First-principles data

Cu3Sn [P63/mmc], Sb incorporated on the Cu sublattice (SbCu), sublattice concentration 1/18 | HSE06 | mean density of states in a window of roughly ±0.4 eV centred on EF: 0.216 states/eV per atom
Ni3Sn2 [C2/m], As substituting for Sn (6-fold site), 1 in 12 | HSE06 | mean density of states in a window of roughly ±0.4 eV centred on EF: 0.387 states/eV per atom
Zr2Ti4TaMoGe4 [I4mm] | r2SCAN | mean density of states in a window of roughly ±0.4 eV centred on EF: 0.690 states/eV per atom | E_mix (ref. ZrTi2TaGe2 and ZrTi2MoGe2, both P4mm): 4.659 meV/atom
FeAl6 [Cmcm], Ni incorporated on the Al sublattice (NiAl) (site 3 of 3), sublattice concentration 1/24 | LDA | mean density of states in a window of roughly ±0.4 eV centred on EF: 0.325 states/eV per atom
Nb2Cr3Si [P63/mmc], Ta incorporated on the Nb sublattice (TaNb), doped with 8.33% tantalum | HSE06 | mean density of states in a window of roughly ±0.4 eV centred on EF: 0.314 states/eV per atom
Zr6PdBi2 [P31m], Pb incorporated on the Bi sublattice (PbBi), sublattice concentration 1/6 | r2SCAN | mean density of states in a window of roughly ±0.4 eV centred on EF: 0.726 states/eV per atom
Zr2V3Cr [R-3m], Ta incorporated on the Zr sublattice (Ta(Zr)), sublattice concentration 1/8 | r2SCAN+SOC | mean density of states in a window of roughly ±0.4 eV centred on EF: 1.256 states/eV per atom
Ti5Ir3 [P4/mmm] | r2SCAN | mean density of states in a window of roughly ±0.4 eV centred on EF: 0.682 states/eV per atom